Calculated properties

Ga8 Ru1 U2 (space group P4/mmm), indium incorporated on the gallium sublattice (site 2 of 3), x_In = 6.25% / GGA-PBEsol (remark: not the ground state) / density of electronic states g(E) within roughly 0.4 eV on either side of the Fermi level 1.196 states/eV per atom / spin polarization around the Fermi energy 37.06 % / largest local magnetic moment (spin contribution) 1.515 Bohr magnetons
Cu3Au-type TiPt3, gold incorporated on the titanium sublattice, x_Au = 11.1% / GGA-PBEsol / density of electronic states g(E) within roughly 0.4 eV on either side of the Fermi level 0.451 states/eV per atom
Na2NiO2 (space group Cmc21), Cr substituting for Ni, 1 in 6 / HSE / calculated largest energy gap near the Fermi level 2.730 eV / calculated HOMO-LUMO gap 2.730 eV / total spin moment per cell 4 Bohr magnetons / largest local magnetic moment (spin contribution) 3.498 Bohr magnetons
Bi2 Sb4 Se1 Te8 (space group P3m1), neutral copper in an interstitial position, 45 atoms/cell / r2SCAN+D3(BJ) / calculated largest energy gap near the Fermi level 0.433 eV / calculated HOMO-LUMO gap 0.000 eV
As2 Ba1 Cu1 Mg1 (space group I-4m2) / HSE / calculated VBM–CBM gap 0.00 eV
As1 Cu1 Se2, film, in (100) orientation,, ≈8-Å-thick layer with the outermost As substituted by Bi, indices in the ordered crystal's lattice basis / HISS / calculated direct band gap 1.352 eV
Mn1 Ni14 V1 (space group P4/mmm), neutral boron in an interstitial position, 32-atom cell, μ_i = μ_i(pure element) / r²SCAN (remark: doubtful) / E_f 0.18 eV
Al4 Co3 Fe1 (space group P4/mmm), palladium incorporated on the cobalt sublattice (site 2 of 2), 1 in every 12 substituted / mBEEF (remark: doubtful) / density of electronic states g(E) within roughly 0.4 eV on either side of the Fermi level 0.376 states/eV per atom / spin polarization around the Fermi energy -9.43 % / total spin moment per cell 0.963 Bohr magnetons / largest local magnetic moment (spin contribution) 0.883 Bohr magnetons
In8Al, (100) film, about 10 Å thick, with Cd for the outermost In / r²SCAN (remark: doubtful) / workfunction 3.90 eV
Nb14 Sn1 V1 (space group P4/mmm), neutral niobium monovacancy (site 1 of 5), 32-atom cell, μ_i = μ_i(pure element) / r²SCAN / E_f 2.38 eV
HgI2, Cd substituting for Hg in a sheet, 1 in 8 / BEEF-vdW / ionisation energy 6.68 eV
Al1 Ga5 P3 Sb3 (space group Pmm2), neutral gallium monovacancy (site 4 of 5), 24 atoms/cell / HSE (remark: doubtful) / calculated largest energy gap near the Fermi level 0.816 eV / total spin moment per cell 0.500 Bohr magnetons / largest local magnetic moment (spin contribution) 0.081 Bohr magnetons